Relaxed structures from a DFT study of cyclo[CH2CH2CH2CH2CH2] adsorbed on Pt(111)

They can include metastable forms and reference structures, such as a clean host or a free molecule. Learned potentials proposed many of the starting structures, and made any amorphous part.

A slab (C5H10Pt76), relaxed in rev-vdW-DF2 with the first 38 atoms held:
91
Lattice="12.1874 0 0 -6.0937 10.5546 0 0 0 25" pbc="T T F"
Pt 0 0 6
Pt 4.811 0.555 6
Pt 9.622 1.111 6
Pt 2.245 1.667 6
Pt 7.056 2.222 6
Pt -0.321 2.777 6
Pt 4.49 3.333 6
Pt 9.301 3.889 6
Pt 1.924 4.444 6
Pt 6.735 5 6
Pt -0.641 5.555 6
Pt 4.169 6.111 6
Pt -3.207 6.666 6
Pt 1.604 7.222 6
Pt 6.414 7.777 6
Pt -0.962 8.333 6
Pt 3.849 8.888 6
Pt -3.528 9.444 6
Pt 1.283 9.999 6
Pt 3.207 0.37 8.283
Pt 8.018 0.926 8.283
Pt 0.641 1.481 8.283
Pt 5.452 2.037 8.283
Pt 10.263 2.592 8.283
Pt 2.886 3.148 8.283
Pt 7.697 3.703 8.283
Pt 0.321 4.259 8.283
Pt 5.132 4.814 8.283
Pt -2.245 5.37 8.283
Pt 2.566 5.925 8.283
Pt 7.377 6.481 8.283
Pt 0 7.036 8.283
Pt 4.811 7.592 8.283
Pt -2.566 8.147 8.283
Pt 2.245 8.703 8.283
Pt -5.132 9.258 8.283
Pt -0.321 9.814 8.283
Pt 4.49 10.369 8.283
Pt 1.606 0.181 10.543
Pt 6.42 0.738 10.541
Pt 11.229 1.29 10.542
Pt 3.852 1.849 10.546
Pt 8.665 2.404 10.543
Pt 1.287 2.959 10.547
Pt 6.097 3.515 10.543
Pt -1.28 4.07 10.543
Pt 3.53 4.625 10.548
Pt 8.343 5.18 10.543
Pt 0.965 5.737 10.542
Pt 5.777 6.291 10.543
Pt -1.602 6.849 10.541
Pt 3.21 7.404 10.543
Pt -4.168 7.957 10.543
Pt 0.642 8.516 10.541
Pt 5.455 9.067 10.544
Pt -1.923 9.625 10.542
Pt 2.89 10.18 10.544
Pt 0.004 0.001 12.84
Pt 4.827 0.551 12.831
Pt 9.629 1.115 12.84
Pt 2.249 1.657 12.839
Pt 7.071 2.224 12.838
Pt -0.325 2.779 12.836
Pt 4.512 3.338 12.841
Pt 9.306 3.894 12.84
Pt 1.927 4.457 12.843
Pt 6.747 5.008 12.84
Pt -0.643 5.562 12.834
Pt 4.183 6.126 12.837
Pt -3.2 6.671 12.839
Pt 1.612 7.236 12.834
Pt 6.424 7.783 12.841
Pt -0.953 8.335 12.838
Pt 3.857 8.895 12.841
Pt -3.518 9.441 12.838
Pt 1.293 10.004 12.839
H 1.791 4.59 14.974
H 2.459 1.757 15.078
H 4.303 3.129 15.103
H 0.476 2.757 15.961
H 3.906 5.304 16.012
C 2.605 2.173 16.112
C 3.848 3.095 16.127
C 1.862 4.472 16.099
C 1.403 3.064 16.472
C 3.335 4.498 16.5
H 1.252 5.285 16.518
H 2.705 1.294 16.764
H 4.648 2.736 16.79
H 1.209 3.022 17.558
H 3.41 4.655 17.59

A slab (C5H10Pt76), relaxed in rev-vdW-DF2 with the first 38 atoms held:
91
Lattice="12.1874 0 0 -6.0937 10.5546 0 0 0 25" pbc="T T F"
Pt 0 0 6
Pt 4.811 0.555 6
Pt 9.622 1.111 6
Pt 2.245 1.667 6
Pt 7.056 2.222 6
Pt -0.321 2.777 6
Pt 4.49 3.333 6
Pt 9.301 3.889 6
Pt 1.924 4.444 6
Pt 6.735 5 6
Pt -0.641 5.555 6
Pt 4.169 6.111 6
Pt -3.207 6.666 6
Pt 1.604 7.222 6
Pt 6.414 7.777 6
Pt -0.962 8.333 6
Pt 3.849 8.888 6
Pt -3.528 9.444 6
Pt 1.283 9.999 6
Pt 3.207 0.37 8.283
Pt 8.018 0.926 8.283
Pt 0.641 1.481 8.283
Pt 5.452 2.037 8.283
Pt 10.263 2.592 8.283
Pt 2.886 3.148 8.283
Pt 7.697 3.703 8.283
Pt 0.321 4.259 8.283
Pt 5.132 4.814 8.283
Pt -2.245 5.37 8.283
Pt 2.566 5.925 8.283
Pt 7.377 6.481 8.283
Pt 0 7.036 8.283
Pt 4.811 7.592 8.283
Pt -2.566 8.147 8.283
Pt 2.245 8.703 8.283
Pt -5.132 9.258 8.283
Pt -0.321 9.814 8.283
Pt 4.49 10.369 8.283
Pt 1.606 0.183 10.543
Pt 6.417 0.737 10.543
Pt 11.228 1.294 10.544
Pt 3.854 1.85 10.541
Pt 8.662 2.404 10.545
Pt 1.285 2.961 10.544
Pt 6.098 3.515 10.544
Pt -1.279 4.07 10.55
Pt 3.533 4.627 10.541
Pt 8.342 5.181 10.543
Pt 0.964 5.738 10.545
Pt 5.776 6.294 10.543
Pt -1.601 6.848 10.543
Pt 3.209 7.403 10.544
Pt -4.169 7.962 10.54
Pt 0.643 8.515 10.545
Pt 5.452 9.07 10.541
Pt -1.923 9.627 10.543
Pt 2.888 10.179 10.541
Pt 4.819 0.563 12.839
Pt 9.624 1.109 12.836
Pt 2.262 1.668 12.834
Pt 7.057 2.226 12.841
Pt -0.307 2.776 12.842
Pt 4.497 3.34 12.84
Pt 9.292 3.895 12.84
Pt 1.941 4.455 12.836
Pt 6.734 5.009 12.838
Pt -0.63 5.578 12.84
Pt 4.177 6.119 12.84
Pt -3.205 6.681 12.832
Pt 1.616 7.234 12.841
Pt 6.421 7.783 12.838
Pt -0.955 8.348 12.839
Pt 3.857 8.895 12.84
Pt -3.52 9.45 12.839
Pt 1.29 10.007 12.84
Pt -6.084 10.551 12.835
H -0.2 2.61 14.978
H 9.469 4.064 15.089
H -0.874 5.436 15.097
H 9.861 1.881 15.982
H 1.1 4.434 16
C -0.285 2.716 16.102
C -2.273 4.089 16.119
C -1.032 5.014 16.125
H 0.321 1.9 16.522
C 10.424 2.683 16.485
C 0.166 4.121 16.495
H 9.105 4.441 16.775
H -1.142 5.887 16.784
H 10.336 2.516 17.572
H 0.344 4.153 17.584

A slab (C5H10Pt76), relaxed in rev-vdW-DF2 with the first 38 atoms held:
91
Lattice="12.1874 0 0 -6.0937 10.5546 0 0 0 25" pbc="T T F"
Pt 0 0 6
Pt 4.811 0.555 6
Pt 9.622 1.111 6
Pt 2.245 1.667 6
Pt 7.056 2.222 6
Pt -0.321 2.777 6
Pt 4.49 3.333 6
Pt 9.301 3.889 6
Pt 1.924 4.444 6
Pt 6.735 5 6
Pt -0.641 5.555 6
Pt 4.169 6.111 6
Pt -3.207 6.666 6
Pt 1.604 7.222 6
Pt 6.414 7.777 6
Pt -0.962 8.333 6
Pt 3.849 8.888 6
Pt -3.528 9.444 6
Pt 1.283 9.999 6
Pt 3.207 0.37 8.283
Pt 8.018 0.926 8.283
Pt 0.641 1.481 8.283
Pt 5.452 2.037 8.283
Pt 10.263 2.592 8.283
Pt 2.886 3.148 8.283
Pt 7.697 3.703 8.283
Pt 0.321 4.259 8.283
Pt 5.132 4.814 8.283
Pt -2.245 5.37 8.283
Pt 2.566 5.925 8.283
Pt 7.377 6.481 8.283
Pt 0 7.036 8.283
Pt 4.811 7.592 8.283
Pt -2.566 8.147 8.283
Pt 2.245 8.703 8.283
Pt -5.132 9.258 8.283
Pt -0.321 9.814 8.283
Pt 4.49 10.369 8.283
Pt 1.607 0.183 10.542
Pt 6.418 0.738 10.543
Pt 11.229 1.293 10.543
Pt 3.852 1.849 10.545
Pt 8.663 2.403 10.545
Pt 1.287 2.961 10.549
Pt 6.1 3.515 10.541
Pt -1.28 4.07 10.545
Pt 3.53 4.626 10.544
Pt 8.343 5.181 10.543
Pt 0.965 5.737 10.544
Pt 5.778 6.29 10.542
Pt -1.602 6.85 10.541
Pt 3.209 7.403 10.543
Pt -4.167 7.958 10.542
Pt 0.641 8.516 10.541
Pt 5.454 9.067 10.54
Pt -1.922 9.627 10.545
Pt 2.889 10.179 10.543
Pt 4.824 0.557 12.841
Pt 9.622 1.112 12.838
Pt 2.262 1.658 12.84
Pt 7.064 2.227 12.841
Pt -0.328 2.78 12.84
Pt 4.508 3.338 12.836
Pt 9.302 3.895 12.841
Pt 1.937 4.461 12.842
Pt 6.744 5.005 12.84
Pt -0.641 5.567 12.836
Pt 4.185 6.123 12.834
Pt -3.2 6.67 12.84
Pt 1.611 7.238 12.835
Pt 6.424 7.781 12.838
Pt -0.954 8.338 12.84
Pt 3.857 8.895 12.838
Pt -3.518 9.44 12.838
Pt 1.289 10.005 12.839
Pt -6.089 10.55 12.831
H 2.008 4.612 14.978
H 1.992 1.704 15.089
H -0.113 2.625 15.083
H 3.688 3.126 15.993
H -0.228 4.835 15.985
C 1.743 2.077 16.118
C 0.326 2.696 16.114
C 1.95 4.485 16.102
C 2.709 3.217 16.49
C 0.503 4.18 16.485
H 2.355 5.416 16.524
H 1.835 1.2 16.774
H -0.384 2.168 16.767
H 2.891 3.223 17.578
H 0.38 4.319 17.573

A slab (C5H10Pt76), relaxed in rev-vdW-DF2 with the first 38 atoms held:
91
Lattice="12.1874 0 0 -6.0937 10.5546 0 0 0 25" pbc="T T F"
Pt 0 0 6
Pt 4.811 0.555 6
Pt 9.622 1.111 6
Pt 2.245 1.667 6
Pt 7.056 2.222 6
Pt -0.321 2.777 6
Pt 4.49 3.333 6
Pt 9.301 3.889 6
Pt 1.924 4.444 6
Pt 6.735 5 6
Pt -0.641 5.555 6
Pt 4.169 6.111 6
Pt -3.207 6.666 6
Pt 1.604 7.222 6
Pt 6.414 7.777 6
Pt -0.962 8.333 6
Pt 3.849 8.888 6
Pt -3.528 9.444 6
Pt 1.283 9.999 6
Pt 3.207 0.37 8.283
Pt 8.018 0.926 8.283
Pt 0.641 1.481 8.283
Pt 5.452 2.037 8.283
Pt 10.263 2.592 8.283
Pt 2.886 3.148 8.283
Pt 7.697 3.703 8.283
Pt 0.321 4.259 8.283
Pt 5.132 4.814 8.283
Pt -2.245 5.37 8.283
Pt 2.566 5.925 8.283
Pt 7.377 6.481 8.283
Pt 0 7.036 8.283
Pt 4.811 7.592 8.283
Pt -2.566 8.147 8.283
Pt 2.245 8.703 8.283
Pt -5.132 9.258 8.283
Pt -0.321 9.814 8.283
Pt 4.49 10.369 8.283
Pt 1.605 0.18 10.543
Pt 6.417 0.739 10.543
Pt 11.227 1.294 10.543
Pt 3.851 1.849 10.542
Pt 8.662 2.405 10.546
Pt 1.285 2.959 10.544
Pt 6.097 3.517 10.55
Pt -1.278 4.071 10.542
Pt 3.53 4.626 10.545
Pt 8.341 5.181 10.544
Pt 0.966 5.738 10.543
Pt 5.775 6.293 10.544
Pt -1.599 6.847 10.542
Pt 3.207 7.406 10.541
Pt -4.168 7.959 10.543
Pt 0.643 8.515 10.543
Pt 5.451 9.072 10.541
Pt -1.923 9.623 10.54
Pt 2.888 10.183 10.545
Pt 0.004 0.008 12.839
Pt 4.815 0.552 12.832
Pt 9.632 1.115 12.842
Pt 2.243 1.668 12.837
Pt 7.071 2.216 12.842
Pt -0.315 2.783 12.841
Pt 4.481 3.336 12.838
Pt 9.317 3.894 12.837
Pt 1.922 4.452 12.84
Pt 6.747 5.017 12.842
Pt -0.634 5.562 12.84
Pt 4.168 6.125 12.834
Pt -3.193 6.68 12.834
Pt 1.609 7.228 12.84
Pt 6.421 7.795 12.834
Pt -0.954 8.338 12.839
Pt 3.855 8.895 12.84
Pt -3.521 9.451 12.838
Pt 1.291 9.998 12.839
H 4.63 3.221 15.044
H 6.798 5.184 14.977
H 6.731 2.296 15.149
H 4.519 5.461 15.864
C 5.035 3.321 16.089
H 8.407 3.708 16.115
C 6.683 5.088 16.1
C 6.444 2.686 16.159
C 5.216 4.813 16.42
H 7.08 6.026 16.516
C 7.405 3.822 16.556
H 4.296 2.82 16.73
H 6.497 1.82 16.834
H 5.04 4.989 17.496
H 7.528 3.852 17.652
